Calculated properties

1. Mo5VGe2 [P-4m2, #115], neutral vanadium monovacancy, 32-site supercell: r2SCAN average DOS within approximately ±0.4 eV of the Fermi level 0.521 states/eV per atom
2. bismuth(III) telluride [R3m, #160], 2D form, 2 layers thick: rVV10 conduction-band effective mass 0.07 m₀
3. Ag3La5(110) surface [P4/mmm, #123], 10.6-Å-thick slab: HSEsol (remark: doubtful: it includes the strain energy of another functional's geometry) surface energy per unit area 0.82 J m-2
4. Sn6Ni4Y(001) surface [I-42m, #121], 13.9-Å-thick slab: r2SCAN work function Φ 4.52 eV
5. CuNi3 [I4/mmm, #139], neutral interstitial B atom, 32-site supercell, μ_Ni at the Ni-rich limit: r2SCAN+rVV10 (remark: doubtful: it includes the strain energy of another functional's geometry) E_form -0.25 eV
6. InBi3Te6 [Cmc21, #36], neutral interstitial H atom, 40-site supercell: HSE06 calculated widest gap in the density of states around EF 0.880 eV, calculated energy separation between the highest filled and lowest empty states 0.000 eV
7. B1 niobium(IV) carbide, Sc atom occupying a Nb lattice site, 1 in every 16 substituted: AM05 average DOS within approximately ±0.4 eV of the Fermi level 0.363 states/eV per atom
8. ZrHf6CN6 [R3m, #160], neutral C on the N site (site 2 of 6), 56-site supercell: OFR2 average DOS within approximately ±0.4 eV of the Fermi level 0.278 states/eV per atom